## gaseous Sn(NMe2), name: (dimethylamido)tin
binary-encounter-Bethe (BEB) theory on G0W0 levels//ωB97X-D3(BJ) results
remark: not checked against measurements
electron energy at the peak of the ionisation cross section: 62 eV

## gaseous i-C4H10, name: isobutane
binary-encounter-Bethe (BEB) theory on G0W0 levels//ωB97X-D3(BJ) results
remark: not checked against measurements
electron energy at the peak of the ionisation cross section: 73 eV

## gaseous Al(acac)2, name: bis(acetylacetonato)aluminium
binary-encounter-Bethe (BEB) theory on G0W0 levels//ωB97X-D3(BJ) results
remark: not checked against measurements
electron energy at the peak of the ionisation cross section: 77 eV

## gaseous SnF3, name: tin trifluoride
binary-encounter-Bethe (BEB) theory on G0W0 levels//ωB97X-D3(BJ) results
remark: not checked against measurements
electron energy at the peak of the ionisation cross section: 102 eV